DFT results

Crystal; Space group; System; Method; Separation of the tantalum–oxygen neighbours most extended by the load at 8.8% applied tensile strain [Å]; Separation of the tantalum–oxygen neighbours most extended by the load at 10% applied tensile strain [Å]; Separation of the tantalum–oxygen neighbours most extended by the load at 12.5% applied tensile strain [Å]
LiTaO3; R3c, No. 161; LiNbO3-type phase, stretched in the [10-1-1] direction under uniaxial stress conditions; r²SCAN; 2.417; 2.475; 2.587